First-principles data

| Formula | System | Theory | Remark | Ea,app (from the gas-phase reactant) [eV] |
|---|---|---|---|---|
| reaction Ru(hfac)2(CO)2* → Ru(hfac)2(CO)* + CO* on Ru(0001) precovered with 5.0 H per nm² | 1.59 nm² cell, hfac: hexafluoroacetylacetonate | RPBE//rev-vdW-DF2 | the search may have missed a lower arrangement of the layer; any barrier to entering the layer is left out; the top lies below the separated reactants or products | 0.85 |
| step Si2H6* → SiH3SiH2* + H* on hfac-precovered Ir(211) (1.6 hfac/nm²) | 1.82 nm² cell, hfac: hexafluoroacetylacetonate | optB88-vdW//rev-vdW-DF2 | the same calculation in rev-vdW-DF2 missed its lab check on clean surfaces' barriers; any barrier to entering the layer is left out | -0.35 |
| loss of one Cl atom from adsorbed MoOCl4 to the Mo(321) surface, leaving MoOCl3* and Cl*, at a chlorine precoverage of 7.2 atoms per nm² | 1.11 nm² of surface per periodic cell | optB88-vdW//rev-vdW-DF2 | the same calculation in rev-vdW-DF2 missed its lab check on clean surfaces' barriers; the saddle has no imaginary mode on a rigid slab; the layer rearranges into a higher form than its reference, and a lower one may exist; any barrier to entering the layer is left out | -2.44 |
| RhCl(PF3)2(a) → RhCl(PF3)(a) + PF3(a) on boron-precovered rhodium (211) at 11.2 B nm⁻² | 1.78 nm² of surface per periodic cell | optB88-vdW//rev-vdW-DF2 | the same calculation in rev-vdW-DF2 missed its lab check on clean surfaces' barriers; the surface itself rearranges | -3.93 |